At the MEAM (force field) level, MoPd4 (space group R-3m) (+1.5% biaxial strain in the (0001) plane, other dimensions held) shows a lowest optical phonon at the zone centre (negative if imaginary) of 56.02 cm⁻¹.
According to HISS+SOC, Ti2VZn (space group P4/mmm) has a theoretical band gap of 0.00 eV.
According to r2SCAN meta-GGA, two-layer pseudowollastonite (calcium metasilicate) ((001) biaxial strain, ε∥ = +2%, ε⊥ = 0) (remark: without LO-TO splitting) has a highest zone-center phonon frequency of 1151 cm-1.
At the HSE06 hybrid DFT level, Y2GeS (space group I-42d) shows a formation energy of -1.14 eV/atom.
According to r2SCAN meta-GGA, SnSi3 (space group P3m1) has a theoretical smallest direct gap of 0.375 eV.
According to r2SCAN meta-GGA, HfSnGe2O8 (space group C2/m) (remark: doubtful: two programs disagree under PBEsol) has a mean lattice thermal conductivity at 300 K of 17.78 W/(m K).
At the HSE06 hybrid DFT level, Ti4CoCuAl4 (space group Amm2) shows a formation energy of -0.34 eV/atom.
According to MACE-MPA-0 (machine-learned potential), TaRuFe4 (space group F-43m) has a bulk modulus of 161 GPa.